DFT results

PBE+D3(BJ) run on ordered MoS0.5Se1.5 (P3m1), neutral F at an interstitial site (F(i)), 24-atom supercell, elemental reference states (remark: doubtful: the cells may differ in a second way, such as a distortion that only some of them made, so their differences needn't come from the stated change) finished: ΔEf = -0.29 eV
DFT-LDA run on ordered W0.75Mo0.25S1.25Se0.75 (Cm), neutral vacancy on the S sublattice (V(S)) (site 5 of 5), 24-atom supercell, elemental reference states (remark: doubtful: it includes the strain energy of another functional's geometry) finished: ΔEf = 3.60 eV
PET-OMAD-S (machine-learned potential) run on LiSbSe2 (R-3m), neutral Se vacancy, 28-atom cell, from the pure elements finished: ΔEf = 1.79 eV
PET-MAD-S 1.6 (machine-learned potential) run on magnesium silver antimonide (MgAgSb) (I-4m2), neutral antisite Ag on the Mg sublattice (Ag(Mg)), +1.2% biaxial (001) strain, 24-atom supercell, elemental reference states finished: ΔEf = 1.07 eV
rSCAN run on HfReSi (P31m), neutral Hf-on-Re antisite, 27-atom cell, from the pure elements (remark: doubtful: it includes the strain energy of another functional's geometry) finished: ΔEf = 1.62 eV
DFT (PBE) run on AlIn2Cu3O6 (C2/m), neutral antisite Al on the Cu sublattice (Al(Cu)) (4-fold site), 36-atom supercell, elemental reference states (remark: doubtful: it includes the strain energy of another functional's geometry) finished: ΔEf = -0.50 eV
MACE-MPA-0 (machine-learned potential) run on CuMgP (Pnma), neutral vacancy on the Mg sublattice (V(Mg)), 24-atom supercell, elemental reference states finished: ΔEf = 1.32 eV
r2SCAN+rVV10 run on ordered Sn0.1Si0.4Ge0.5 (I-4m2), neutral vacancy on the Ge sublattice (V(Ge)) (site 1 of 3), 30-atom supercell, elemental reference states finished: ΔEf = 1.47 eV
AM05 run on PbCdTe2 (R-3m), neutral Pb-on-Cd antisite, 28-atom cell, from the pure elements (remark: doubtful: it includes the strain energy of another functional's geometry) finished: ΔEf = -0.13 eV
PET-MAD-S 1.6 (machine-learned potential) run on W2SSeTe2 (P3m1), neutral Se vacancy, 24-atom cell, from the pure elements (remark: doubtful: it includes the strain energy of another functional's geometry) finished: ΔEf = 3.41 eV
DFT-LDA run on ordered Mg0.5Cd0.5Se (R3m), neutral antisite Se on the Mg sublattice (Se(Mg)), 28-atom supercell, elemental reference states (remark: doubtful: it includes the strain energy of another functional's geometry) finished: ΔEf = 3.90 eV
DFT (PBE) run on YSc2AlN4 (P2), neutral Al-on-Y antisite (site 2 of 2), 32-atom cell, from the pure elements finished: ΔEf = 1.77 eV
MACE-MPA-0 (machine-learned potential) run on hafnium tritelluride (HfTe3), neutral vacancy on the Hf sublattice (V(Hf)) in a sheet, Hf-rich case, periodic cell with 32 atoms finished: ΔEf = 3.55 eV
SevenNet-0 (machine-learned potential) run on RbAuSe (Cmcm), neutral Au-on-Se antisite, under +1.6% of biaxial strain in the (100) plane, 24-atom cell, from the pure elements finished: ΔEf = 1.93 eV
DFT-LDA run on Sn4Cu3Au4Pd (C2/m), neutral antisite Pd on the Cu sublattice (Pd(Cu)) (site 1 of 3), 36-atom supercell, elemental reference states finished: ΔEf = -0.72 eV
r2SCAN meta-GGA run on AgLaSb2 (P4/nmm), neutral vacancy on the Ag sublattice (V(Ag)), 32-atom supercell, elemental reference states finished: ΔEf = 0.90 eV